Task: estimate the HSE result for Ta_Hf near the a-HfO2/a-SiO2 interface (site in the amorphous HfO2 film, 0.1 Å off interface 2, CN = 7 (O)) (remark: one site in one model; this method missed its lab check).
Answer: A_iso(181Ta) of the atom with the highest spin population, q = 0 206.8 MHz

Task: estimate the HISS result for the (Si_N–H_i) defect complex in β-Si3N4 (space group No. 176) (3-fold Si-coordinated N site, mean distance 1.74 Å, total magnetic moment 0 μB for q = 0 and 1 μB for q = -1) (remark: one charge is never the lowest (negative U); this method missed its lab check).
Answer: (1-/0) acceptor level above the valence band 5.74 eV and (1-/0) acceptor level below the conduction band 0.88 eV

Q: What does rev-vdW-DF2 give for an ordered monolayer of the carboxylic acid C5H10O2 (R-COOH → RCOO* + ½ H2, R = butyl) on tetragonal W2N of β-Mo2N type, bare (001) surface (areal density 3.64 nm⁻², 2-molecule supercell) (remark: this kind of calculation missed its lab check; such changes were mostly too negative)?
A: The ΔΦ is -1.45 eV.

Q: What does HISS give for oxygen vacancy in amorphous indium–gallium oxide (In:Ga atomic ratio 2:1) (per-site values, averaged) (remark: a learned potential made the glass; not checked against measurements; some of its traps are shallow in r2SCAN, and may ionise in a larger cell; leaves out sites that trap nothing; at some sites another trap is over 1 eV lower)?
A: The (0/2+) transition level below the conduction band is -0.22 eV.

Task: estimate the ωB97X-D3(BJ) result for an intermediate in the gas-phase exchange of ligands between WBr5 and Al(CH3)2Cl to give WBr4Cl and Al(CH3)2Br (doublet, with both the old and the new bonds).
Answer: W–Br distance (bond broken in the reaction) 2.64 Å, MBO(W–Br) for the bond broken during the reaction 0.60, Al–Cl distance (bond broken in the reaction) 2.30 Å, MBO(Al–Cl) for the bond broken during the reaction 0.61, distance between the W and Cl atoms that become bonded in the reaction 2.51 Å and tungsten-chlorine bond order from Mayer analysis for the bond that the reaction forms 0.57

Task: estimate the rev-vdW-DF2//r²SCAN+rVV10 result for the etch step (*O)3SiF + H2O(g) → (*O)2SiF(OH) + *OH (H2O breaking the Si-O back bond) on (101) face of α-cristobalite SiO2 carrying 4.9 NH2 per nm² (cell area 1.63 nm²) (remark: not checked against measurements; the surface is metastable, as it has a lower form).
Answer: adsorption energy of the pre-reaction complex (negative if exothermic) -0.47 eV and energy of reaction (infinitely separated reactants to product) -0.21 eV

Task: estimate the PBEsol on r²SCAN geometries result for vacancy-mediated migration of Fe in NbN (space group No. 187) (replacing niobium, with a niobium-site vacancy as its partner) (remark: not checked against measurements; activation energies built on it missed their lab check).
Answer: in-plane migration barrier, (001) plane 2.50 eV, upper bound on the migration barrier for three-dimensional diffusion 3.52 eV and E_saddle,max (solute hops) − E_min (solute–vacancy pair) 1.60 eV

Q: What does rev-vdW-DF2 give for the reaction Al(CH3)(Cp)* → Al(CH3)* + (Cp)* on Al-terminated NiAl(100) (remark: this method puts whole depositions too far uphill; an adsorbate's ring lies on the surface, and has nearly left its metal)?
A: The reaction energy E_rxn, non-interacting separate adsorbates is -1.12 eV.

Task: estimate the HSE result for CaNiIn4 (space group Cmcm) (remark: not checked against measurements).
Answer: product of bulk resistivity and electron mean free path for current along a, with constant mean free path 12.1 ×10⁻¹⁶ Ω m², ρ₀λ product along b (constant mean free path approximation) 21.6 ×10⁻¹⁶ Ω m², (ρ₀λ)_c, constant mean free path 16.7 ×10⁻¹⁶ Ω m² and direction-averaged ρ₀λ product (constant mean free path approximation) 15.9 ×10⁻¹⁶ Ω m²

Task: estimate the RPBE result for Si substituting for Mo at the (112)[1-10] symmetric tilt grain boundary in C11b MoSi2 (1.22 solute atoms per nm²) (remark: not checked against measurements).
Answer: segregation energy from the same sort of site in bulk MoSi2 (negative if bound) at the most stable site -2.21 eV

Q: What does PBEsol on HSE06 geometries give for the (Ge_Ga–Li_Ga) defect complex in GaN (charge 0, spin 1/2, about Cs symmetry, nucleus: N with 3 Ga at 1.94 Å, with the most spin)?
A: The a_iso(¹⁴N) is 16.6 MHz, the nitrogen-14 anisotropic hyperfine parameter (A∥ − a)/2 is 24.6 MHz, the e²Qq/h (¹⁴N) is 2.11 MHz and the integrated spin magnetization in the atom's Voronoi volume is 0.534 electrons.

Task: estimate the PBEsol ΔSCF on r²SCAN+rVV10 geometries result for a C atom (bonded to H, 2 C and Hf, and to Mo of the surface) of intact adsorbed Hf(MeCp)2Me(OMe) on clean Mo(110) surface (coverage 0.65 × 10¹⁴ cm⁻²) (remark: its lab check passed, but had no case like this; partly dissociated, with a bond stretched by over 18%; at best metastable, as a reacted form is lower).
Answer: C 1s binding energy (referenced to the Fermi level, calibrated to one measured line) 284.82 eV

Q: What does LAK on r²SCAN geometries give for an O atom (bonded to 1 In and 3 Zn; 3.46 Å from the defect) at an O vacancy (charge 0; the missing O was bonded to 2 In and 2 Zn; nearest metals Zn at 1.5 Å, Zn at 1.6 Å, In at 2.3 Å, In at 2.6 Å and Zn at 2.9 Å) in amorphous In-Zn-O with In:Zn = 1:2 (remark: such values missed their lab check; a learned potential made the glass)?
A: The C_Q(¹⁷O) is 1.91 MHz.

Task: estimate the r²SCAN result for a Zn atom (bonded to 4 O; 3.49 Å from the defect) at interstitial H (charge +1; as a hydroxyl; nearest metals Ga at 2.4 Å, Zn at 2.5 Å, Ga at 2.8 Å, Zn at 2.9 Å and Ga at 3.1 Å) in a-In–Ga–Zn–O with cation ratio In:Ga:Zn = 3:2:1 (remark: such values missed their lab check; a learned potential made the glass).
Answer: ⁶⁷Zn C_Q -19.2 MHz and EFG asymmetry parameter η 0.56

Task: estimate the r²SCAN result for an O atom (bonded to 3 Ga; 2.38 Å from the defect) at an O vacancy (charge 0; the missing O was bonded to 4 Ga; nearest metals Ga at 1.2 Å, Ga at 1.7 Å, Ga at 2.2 Å, Ga at 2.5 Å and Ga at 3.5 Å) in amorphous form of Ga2O3 (remark: such values missed their lab check; a learned potential made the glass; the sign means little, as η is near 1).
Answer: C_Q(¹⁷O) 5.48 MHz and EFG asymmetry parameter η 0.94

Task: estimate the HSE06 (relaxed in HSE06) result for oxygen vacancy in amorphous indium–tin oxide (In:Sn atomic ratio 1:1) (Fermi level at the conduction band edge, relative to ½O2) (remark: a learned potential made the glass; not checked against measurements; some of its traps are shallow in r2SCAN, and may ionise in a larger cell).
Answer: std. dev. of formation energy over sites, q = 0 0.55 eV

Q: What does ωB97M(2) with measured sublimation enthalpies give for the reaction Ni(acac)2(g) + 6 Zn(C2H5)2(g) → Ni(s) + 6 Zn(g) + 15 C2H4(g) + 4 CO(g) + 7 H2(g) (acac: acetylacetonate) (remark: the same calculation in ωB97M-V missed its lab check)?
A: The enthalpy of reaction at 298 K is 18.03 eV.

Q: What does GGA-PBEsol give for Ru single adatom on graphene, 1.5% biaxial stretch (remark: the same calculation in r2SCAN+rVV10 missed its lab check on barriers)?
A: The ΔE_hop, easy direction is 0.873 eV.

Task: estimate the r²SCAN ΔSCF on r²SCAN+rVV10 geometries result for a C atom (in C5HF6O2; bonded to O and 2 C; one of 2 alike) of reacted hexafluoroacetylacetone (enol) (split into C5HF6O2 (on Hf) and H (on O)) on amorphous HfO2 with a surface OH density of 6.7 nm⁻² (coverage 0.84 × 10¹⁴ cm⁻²) (remark: not checked against measurements; one small patch, and a learned potential made the glass; other products may be lower).
Answer: initial-state part of the C 1s shift (relative to C bonded to O and 2 C in gaseous Hhfac, a mean over 2 such atoms) -1.04 eV

Q: What does PBEsol on HSE06 geometries give for a S_O center in monoclinic ZrO2 (charge -1, spin 1/2, on the O site with 3 Zr at a mean 2.09 Å, about C1 symmetry, nucleus: O with 4 Zr at 2.14 to 2.23 Å, 2.17 Å from the atom with the most spin)?
A: The isotropic hyperfine interaction with the oxygen-17 nucleus is 1.87 MHz, the ¹⁷O anisotropic hfi parameter (A∥ − a)/2 is -2.17 MHz, the ¹⁷O NQCC is -0.79 MHz and the integrated spin magnetization in the atom's Voronoi volume is 0.030 electrons.

Task: estimate the HSE result for a Cu_Si center in 3C-SiC (3C polytype, charge 0, spin 3/2, about Td symmetry, nucleus: C with 3 Si at 1.86 Å and 1 Cu at 2.01 Å, 2.01 Å from the atom with the most spin, mean of 4 alike).
Answer: smallest-magnitude principal value of the ¹³C hyperfine tensor 9.26 MHz, ¹³C hyperfine tensor eigenvalue with the second-largest absolute value 9.26 MHz, largest-magnitude principal component of the carbon-13 HFC tensor 44.6 MHz and part of the ¹³C hyperfine constant a_iso due to core-electron spin polarization -15.3 MHz

Q: What does G0W0@ωB97X-D3(BJ)//ωB97X-D3(BJ) give for gaseous SeH(NHMe) (name: hydrido(methylamido)selenium)?
A: The binding energy of occupied level 1 counted down from the HOMO, degenerate levels counted once is 9.1 eV, the binding energy of occupied level 2 counted down from the HOMO, degenerate levels counted once is 9.8 eV, the binding energy of occupied level 3 counted down from the HOMO, degenerate levels counted once is 12.1 eV, the binding energy of occupied level 4 counted down from the HOMO, degenerate levels counted once is 13.8 eV, the binding energy of occupied level 5 counted down from the HOMO, degenerate levels counted once is 15.0 eV and the binding energy of occupied level 6 counted down from the HOMO, degenerate levels counted once is 15.3 eV.

Q: What does r²SCAN give for Al hopping between interstitial positions in fluorite CaF2 (path: the lowest for long-range travel, charge +1) (remark: a rival form or path lies close; not checked against measurements)?
A: The lowest principal value of the elastic dipole difference, saddle point minus orientation-averaged ground state (positive = expansive) is -3.5 eV, the second-largest eigenvalue of the migration dipole tensor P_sad − ⟨Pgs⟩, ground state averaged over its orientations, positive sign for dilation is -2.7 eV and the largest principal value of the saddle-point elastic dipole tensor relative to the orientationally averaged ground-state dipole tensor (positive for lattice expansion) is 11.6 eV.

Q: What does ωB97M-V/C-PCM//B3LYP-D4 give for Si-C scission of SiF3-CF3 by HF2⁻ in water, modelling a low-k film before or after plasma exposure (plus 3 explicit H2O, etchant conc. 1 M, proceeding associatively on a path other than the lowest found) (remark: this method missed its lab check; rough, as a constrained structure stands in for a saddle)?
A: The activation free energy at 25 °C (largest rise from the reactants or any earlier minimum) is 116.7 kJ mol⁻¹.